Calculated properties

crystal & space group & system & functional & remark & result \\
\hline
In$_2$GaAlN$_4$ & Amm2 & - & DFT (LDA) & - & median energy of the optical transitions 5.880 eV \\
BiAsSb2S3Te3 & Pm & - & rev-vdW-DF2 & - & median energy of the optical transitions 1.719 eV \\
NaCd$_2$InS$_4$ & Pmm2 & - & DFT-r2SCAN & - & median energy of the optical transitions 6.058 eV; energy relative to the I-42m order 51.39 meV/atom \\
Ag4TeSeS6 & P1 & - & DFT-PBEsol & - & median energy of the optical transitions 3.249 eV \\
Mg$_4$ZnHgAs$_4$ & P3m1 & -1.5% [0001] uniaxial strain & DFT (LDA) & - & median energy of the optical transitions 2.921 eV; energy relative to the unstrained cell 1.333 meV/atom; uniaxial stress, positive in tension -1.397 GPa \\
BaSiF$_6$ & R-3 & constrained to the SrSiF$_6$ lattice & DFT-r2SCAN & - & median energy of the optical transitions 18.11 eV \\
Mg$_2$HgZnS$_4$ & Cm & +3% biaxial strain parallel to (010) & DFT (LDA) & - & median energy of the optical transitions 5.660 eV; energy relative to the unstrained cell 12.74 meV/atom; mean in-plane stress, positive in tension 3.208 GPa \\
KO$_2$I & C2/c & - & DFT-PBEsol & - & median energy of the optical transitions 6.628 eV \\
CaLaBiZrO$_6$ & R3 & constrained to the SrLaBiZrO$_6$ lattice & DFT-PBEsol & - & median energy of the optical transitions 6.711 eV \\
CuAu-ordered CuInS$_2$ & P-4m2 & uniaxially strained by +1% along [110], zero transverse strain & DFT-r2SCAN & - & median energy of the optical transitions 4.424 eV; energy relative to the unstrained cell 0.486 meV/atom; uniaxial stress, positive in tension 0.959 GPa \\
beta-RbCuC$_2$ & - & - & DFT-PBEsol & - & median energy of the optical transitions 4.126 eV \\
MgGa$_2$Te$_4$ & Aem2 & - & DFT-PBEsol & - & median energy of the optical transitions 3.770 eV; energy relative to the I-42m order -8.905 meV/atom \\
RbAgC$_2$N$_2$ & R-3m & - & LAK & - & median energy of the optical transitions 9.043 eV \\
monoclinic SrBiO$_3$ & - & - & r²SCAN-L & - & median energy of the optical transitions 3.265 eV \\
Sc$_4$P$_2$SbAsO$_{16}$ & Immm & uniaxially strained by +2.4% along [010], zero transverse strain & DFT-PBEsol & - & median energy of the optical transitions 8.124 eV; energy relative to the unstrained cell 5.465 meV/atom; uniaxial stress, positive in tension 7.233 GPa \\
RbTaF$_6$ & R-3m & - & DFT-r2SCAN & - & median energy of the optical transitions 12.86 eV \\
KAgPtF$_6$ & P312 & -2% biaxial strain parallel to (0001) & DFT-PBEsol & - & median energy of the optical transitions 7.002 eV; energy relative to the unstrained cell 2.705 meV/atom; mean in-plane stress, positive in tension -1.143 GPa \\
Ge$_2$Bi$_2$S$_5$ & P-3m1 & -1.2% biaxial strain parallel to (0001) & r²SCAN+rVV10 & - & median energy of the optical transitions 2.869 eV; energy relative to the unstrained cell 2.479 meV/atom; mean in-plane stress, positive in tension -1.392 GPa \\
Cu2MgSiSSe3 & Cm & on the lattice of Cu2MnSiSSe3 & DFT-PBEsol & - & median energy of the optical transitions 4.726 eV \\
YbFCl & P4/nmm & at a pressure of 12 GPa & HSE06+BSE & - & median energy of the optical transitions 10.54 eV \\
cinnabar-type HgSe & P3$_2$21 & - & G0W0+BSE & - & median energy of the optical transitions 3.992 eV \\
AgGaSO & P1 & P1 order with 55% unlike pairs & DFT-r2SCAN & doubtful: a label or description may not fit the structure that was computed & median energy of the optical transitions 6.395 eV; energy relative to the I212121 order 5.944 meV/atom \\
LaLu$_2$TaO$_7$ & Cmcm & +0.75% biaxial strain parallel to (001) & DFT-r2SCAN & - & median energy of the optical transitions 9.107 eV; energy relative to the unstrained cell 1.226 meV/atom; mean in-plane stress, positive in tension 2.340 GPa \\
N & Immm & at a pressure of 1.5 GPa & rev-vdW-DF2 & - & median energy of the optical transitions 10.49 eV \\